Computed values

| Formula | Symmetry | Case | Functional | Remark | Result |
|---|---|---|---|---|---|
| β-Si3N4(0001) surface with OH and NH densities of 6.0 and 6.0 nm⁻², respectively | - | reaction O-H* + Hf(MeCp)2Me2 → O-Hf(MeCp)Me2* + MeCpH (Hf(MeCp)2Me2 = dimethylbis(methylcyclopentadienyl)hafnium), surface cell area 1.50 nm², p = 10 Pa | transition-state theory on r2SCAN+rVV10 | this method missed its lab check on sticking probabilities; a lower path may exist; the slab has a lower form; with estimated vibrations | log10 of the prefactor of the reaction from the adsorbed state in s⁻¹ (250 °C) 12.4; log10 of the rate constant of the reaction from the adsorbed state in s⁻¹ (250 °C) -3.9 |
| free pair of neutral fluorine and ruthenium atoms | - | ΔE = E_pair − ΣE_atom, lowest electronic state identified | scalar-relativistic MP2 | not checked against measurements; less sure, as one determinant describes the pair poorly | interaction energy (1.6 Å apart) -2.966 eV |
| gaseous Re(OH)3 | - | name: trihydroxorhenium | binary-encounter-Bethe (BEB) theory on Hartree-Fock orbitals with an ωB97M-V threshold | not checked against measurements; Hartree-Fock's electronic state may differ from DFT's | total electron-impact ionization cross section at 50 eV 9.12 Å²; total electron-impact ionization cross section at 70 eV 9.98 Å²; total electron-impact ionization cross section at 100 eV 10.1 Å²; total electron-impact ionization cross section at 200 eV 8.54 Å²; total electron-impact ionization cross section at 500 eV 5.29 Å²; total electron-impact ionization cross section at 1000 eV 3.28 Å² |
| gaseous WCl2(OH) | - | name: dichloro(hydroxo)tungsten | ωB97M-V//ωB97X-D3(BJ) | - | ground-state spin multiplicity 4 |
| Cu | Fm-3m | Ru-O pair (Ru on Cu's site and interstitial O), 108-site supercell | PBEsol on rescaled r2SCAN geometries | not checked against measurements; only an order of magnitude, with no vibrational entropy | log10 of the equilibrium pairing constant (the pairs' concentration over the product of the lone atoms', all per host atom, in dilute solution at 100 °C) 1.7; log10 of the equilibrium pairing constant (the pairs' concentration over the product of the lone atoms', all per host atom, in dilute solution at 400 °C) 1.6 |
| amorphous hydrogenated silicon carbonitride (a-SiCN:H) containing 39 at.% hydrogen (Si36N22C28H54 model) | - | reaction Si-N + HF → Si-F + H-N of one molecule with one Si-N bond, one scissile bond (1.76 Å, chosen for a low TS), attacked Si center bonded to 1 H, 1 N and 2 C, leaving-group N to 3 Si at 106° and 117° to the scissile bond | rev-vdW-DF2 on r2SCAN+rVV10 geometries | not checked against measurements; the glass is a bond-switching model | energy of the molecule beside the bond before it reacts (relative to the free gas and the empty glass) -0.43 eV |
| La2B3Br | P-6m2 | r²SCAN geometry | r2SCAN + SOC + Boltzmann transport with a constant relaxation time | the same calculation in r2SCAN missed its lab check on Hall coefficients for a constant mean free path; the mean Hall coefficient's sign depends on the scattering that is assumed | ordinary weak-field Hall coefficient at 295 K (negative if electron-like) (field along a) 2.75 ×10⁻¹⁰ m³/C; ordinary weak-field Hall coefficient at 295 K (negative if electron-like) (field along c) 29.4 ×10⁻¹⁰ m³/C; ordinary weak-field Hall coefficient at 295 K (negative if electron-like) (averaged over directions) 11.6 ×10⁻¹⁰ m³/C |
| tantalum disilicide | P6222 | W at the Ta position | PBEsol | not checked against measurements | formation energy relative to that of W's most stable site (extreme Ta-rich limit, where a native defect costs no energy) 0.12 eV; formation energy relative to that of W's most stable site (extreme Si-rich limit, where a native defect costs no energy) 0.00 eV; formation energy relative to that of W's most stable site (chemical potentials midway between their two extremes) 0.00 eV |
| surface reaction Al(CH3)2Cl_ads → Al(CH3)Cl_ads + CH3_ads over Rh(111) | - | - | RPBE//rev-vdW-DF2 | this method puts whole depositions too far uphill | reaction energy (each species adsorbed separately) -0.25 eV |
| Pt-doped 2H-MoS2 monolayer (free-standing) with Pt replacing Mo and a neighbouring adsorbed H atom | - | - | HSE06 | such sites, shapes and spins missed their lab check | distance from the Pt atom to its nearest neighbour, S (charge +1) 2.32 Å; Bader charge of the Pt atom (charge +1) 0.19 e; distance from the H atom to its nearest neighbour, S (charge +1) 1.35 Å; height of the H atom above the sheet's outer atomic plane (charge +1) 1.16 Å; Bader charge of the H atom (charge +1) 0.02 e; net spin moment (charge 0) 1 μB |
| amorphous HfO2 with 6.7 OH per nm² | - | reaction Ru(tmm)(CO)3 → Ru(tmm)(CO)2* + CO (Ru(tmm)(CO)3 = tricarbonyl(trimethylenemethane)ruthenium) at a full inhibitor layer of acetylacetone (enol) (bound by Hacac + OH* → C5H7O2* + H2O; 3.3 per nm²), 1.19 nm² cell, gas at 10 Pa | transition-state theory on optB88-vdW//r2SCAN+rVV10 | not checked against measurements; from a constrained structure, not a true saddle; one patch of a glass that a learned potential made; the final products' energy is unknown; with estimated vibrations | log10 of the net rate per site in s⁻¹, ignoring competing reactions (150 °C) -41.5; log10 of the net rate per site in s⁻¹, ignoring competing reactions (250 °C) -33.7; log10 of the net rate per site in s⁻¹, ignoring competing reactions (350 °C) -28.3 |
| AlN(0001), with NH2 on three in four of the top Al atoms and NH3 on the rest, carrying the product of N-H* + MoF6 → N-MoF5* + HF | - | reaction MoF5* + H2 → MoHF4* + HF, 1.00 nm² cell, gas at 10 Pa | transition-state theory on r2SCAN+rVV10 | not checked against measurements; a lower path may exist; the polar slab has an unscreened field; the precursor's own reaction is doubtful; the reference surface relaxed to a lower form | Arrhenius activation energy of the reaction from the adsorbed state (250 °C) 1.22 eV; log10 of the prefactor of the reaction from the adsorbed state in s⁻¹ (250 °C) 9.6; log10 of the rate constant of the reaction from the adsorbed state in s⁻¹ (250 °C) -2.1; log10 of the reaction probability per collision (250 °C) -15.2 |
| single Pt atom adsorbed on the pristine β-Mo2N(001) surface | - | - | rev-vdW-DF2 | the same calculation in r2SCAN+rVV10 missed its lab check on barriers | hopping diffusion barrier in the easiest direction 1.717 eV; hopping diffusion barrier in the second easiest direction 1.750 eV |
| gas-phase dissociative ionization e⁻ + CuCp(CNMe) → Cu(CNMe) + Cp⁺ + 2 e⁻ | - | CNMe: methyl isocyanide | r2SCAN-D4//ωB97X-D3(BJ) | not checked against measurements | thermochemical threshold energy at 0 K 11.98 eV |
| [Zn(C2H3N3)(H2O)5]²⁺ in aqueous solution | - | octahedral, singlet, ligand bound by 1 ring N, protonated at ring N; ligand, in any protonation state: 1,2,4-triazole | ωB97M-V/SMD//B3LYP-D4 with 12 explicit outer waters | - | total intrinsic atomic orbital charge on the outer waters 0.55 e |
| free pair of neutral hydrogen and phosphorus atoms | - | lowest-energy electronic solution found | scalar-relativistic r2SCAN | - | energy of the next electron configuration found above the lowest (0.25 Å apart) 0.80 eV; energy of the next electron configuration found above the lowest (0.3 Å apart) 0.93 eV |
| (0001) surface of α-quartz (SiO2) with 9.7 geminal silanol groups per nm² | - | C atom (in C12H33N4Zr; bonded to 2 H, N and C; C-N 1.45 Å, C-C 1.53 Å; one of 3 alike) of reacted Zr(NEtMe)4 (turned into C12H33N4Zr (with H from the slab, on O)), surface coverage 0.70 nm⁻² | PBEsol ΔSCF on r2SCAN+rVV10 geometries | not checked against measurements; other products may be lower | core-level C 1s binding-energy shift (relative to C bonded to 2 H, N and C in gaseous Zr(NEtMe)4) -0.10 eV |
| bare TiN(100) | - | reaction [C2H3O2]* + Mo(NtBu)2(NMe2)2 → NMe2* + [C2H3O2]Mo(NtBu)2(NMe2)* (Mo(NtBu)2(NMe2)2 = bis(tert-butylimido)bis(dimethylamido)molybdenum) at a full inhibitor layer of acetic acid (bound by AcOH → C2H3O2* + ½ H2; 5.6 per nm²), 1.78 nm² cell, gas at 10 Pa | transition-state theory on optB88-vdW//r2SCAN+rVV10 | not checked against measurements; from a constrained structure, not a true saddle; its electronic state is in doubt; the final products' energy is unknown; with estimated vibrations | log10 of the net rate per site in s⁻¹, ignoring competing reactions (150 °C) -45.1; log10 of the net rate per site in s⁻¹, ignoring competing reactions (250 °C) -37.9; log10 of the net rate per site in s⁻¹, ignoring competing reactions (350 °C) -32.9 |
| Si32P4O74 model of phosphosilicate glass with one phosphorus atom per eight silicon atoms | - | one triplet O2 molecule, at one cell's bottleneck, in a ring of 6 Si, 1 P and 7 O atoms, centred 1.99 Å from the nearest atom of the undisturbed glass, closest contact O to O 2.48 Å, at the transition state | r2SCAN+rVV10 | the glass is a bond-switching model; the search can miss sites where the gas takes an electron or reacts | Bader charge of the molecule -0.02 e; share of the free molecule's spin that stays on it 0.98; bond length in the molecule 1.225 Å; largest displacement of an atom of the glass 0.59 Å; strain energy of the glass 0.49 eV |
| Al3Sc | Pm-3m | slip by 1/2[1-10] on (111), between atomic planes 2.34 Å apart, under 2% tensile biaxial strain in the plane | LDA on r2SCAN geometries | not checked against measurements | unstable stacking fault energy (relaxed only along the normal) 1015 mJ/m²; fault energy after the whole slip (relaxed only along the normal) 610 mJ/m² |
| perovskite SrTiO3 with 6 Sr replaced by La and 6 Ti by Al in a supercell of 8 formula units | - | one quasi-random cell, stress-free, space group Ama2, pseudocubic axes a ≤ b ≤ c | r2SCAN+rVV10 | this method missed its lab check; omits the quantum motion that keeps real SrTiO3 non-polar | soft-mode frequency along a 167 cm-1; soft-mode frequency along b 171 cm-1; soft-mode frequency along c 171 cm-1; soft-mode share of the ionic permittivity along a 0.52; soft-mode share of the ionic permittivity along b 0.27; soft-mode share of the ionic permittivity along c 0.27 |
| zinc-blende indium phosphide | - | Pt in an interstitial position | r2SCAN+rVV10 with HSE06 band edges | a lower state may be missing; spin-orbit coupling matters here, and is left out; less sure for a partly filled d or f shell; a charge may not be stable | transition level above valence band (+2/+1) 0.02 eV; transition level below conduction band (+2/+1) 1.39 eV |
| Σ17 (334)/[1-10] symmetrical tilt boundary in FCC Al | - | - | RPBE | not checked against measurements | work of separation 1.23 J/m² |
| gas-phase dissociative ionization e⁻ + In(allyl)Me → InMe + allyl⁺ + 2 e⁻ | - | - | CCSD(T)//ωB97X-D3(BJ) | not checked against measurements | thermochemical threshold energy at 0 K 8.60 eV |
| gas-phase reaction GaMe2(OtBu) → GaMe2(OH) + Me2C=CH2 | - | - | transition-state theory on r2SCAN-D4//PBE0-D3(BJ) | not checked against measurements | log10 of the high-pressure rate constant in s⁻¹ (200 °C) -11.5; log10 of the high-pressure rate constant in s⁻¹ (300 °C) -7.1; log10 of the high-pressure rate constant in s⁻¹ (400 °C) -4.0 |
| H-terminated Si(111) (one H per surface Si atom) | - | ordered monolayer of the alkene C10H20 (Si-H* + R-CH=CH2 → Si-CH2CH2R*, R = octyl), 3.13 molecules per square nanometre, with 2 in the computational cell | r2SCAN+rVV10 on rev-vdW-DF2 geometries | this kind of calculation missed its lab check; such changes were mostly too negative | change in work function on coating (the step in the vacuum level, with no band bending) -0.68 eV |
| amorphous indium gallium zinc oxide with an atomic ratio of In:Ga:Zn = 1:3:6 | - | H atom (neighbours Ga at 1.55 Å (which has 3 O); nearest O at 2.50 and 2.67 Å) at an O vacancy holding one H (charge +1; as H on metal; the missing O was bonded to 2 Ga and 1 Zn; nearest metals Ga at 1.8 Å, Zn at 2.3 Å, Ga at 2.3 Å, Zn at 3.1 Å and Ga at 3.1 Å) | HSE06 on r2SCAN geometries | such values missed their lab check, which had only other elements; a learned potential made the glass | quadrupole coupling C_Q of ²H 0.089 MHz; field-gradient asymmetry η 0.04 |
| amorphous-phase Ga2O3 | - | Ga atom (bonded to 5 O; 3.49 Å from the defect) at interstitial H (charge -1; as H on metal; nearest metals Ga at 1.5 Å, Ga at 2.7 Å, Ga at 2.9 Å, Ga at 3.1 Å and Ga at 3.4 Å) | LAK on r2SCAN geometries | such values missed their lab check; a learned potential made the glass; usually not the lowest form at this charge | quadrupole coupling C_Q of ⁷¹Ga 14.8 MHz |
| an isolated pair of neutral Si and Ni atoms | - | lowest electronic state found, relative to the separate atoms | scalar-relativistic CCSD(T) | not checked against measurements | interaction energy (1.2 Å apart) 18.49 eV; interaction energy (1.3 Å apart) 10.45 eV; interaction energy (1.4 Å apart) 5.201 eV; interaction energy (1.5 Å apart) 1.773 eV; interaction energy (1.6 Å apart) -0.438 eV; interaction energy (1.8 Å apart) -2.590 eV |
| TiCpCl3 adsorbed on Si-terminated TiSi(210) (axes b < c < a) | - | - | rev-vdW-DF2 | - | shortest bond from adsorbate Ti to surface Si 2.45 Å; shortest bond from adsorbate Cl to surface Ti 2.36 Å; longest Ti-C bond length within the adsorbate 2.44 Å; longest C-C bond length within the adsorbate 1.42 Å; longest Ti-Cl bond length within the adsorbate 2.62 Å |
| amorphous-phase InGaZnO4 | - | Zn atom (bonded to 4 O; 3.47 Å from the defect) at an O vacancy holding two H (charge +2; as one H on metal and a hydroxyl; the missing O was bonded to 3 In and 1 Zn; nearest metals Zn at 1.7 Å, In at 2.2 Å, In at 2.3 Å, In at 2.5 Å and Zn at 3.0 Å) | r²SCAN | not checked against measurements; a learned potential made the glass; without the cell's charged background, about 0.2 eV higher per unit of positive charge; with the core hole its sign may differ | initial-state Zn 1s binding-energy shift (relative to its element's mean in the defect-free film) 0.48 eV; initial-state Zn 1s binding-energy shift (relative to the same atom without the defect) -0.01 eV |
| a free-standing (111) film of 5 cation layers cut from monoclinic (P21/c) ZrO2 | - | with 4 H2O taken up on each face per 49 Å² cell | LDA on r2SCAN+rVV10 geometries | not checked against measurements | energy relative to the bulk monoclinic (P21/c) phase and free H2O at 0 K -157.5 meV per cation |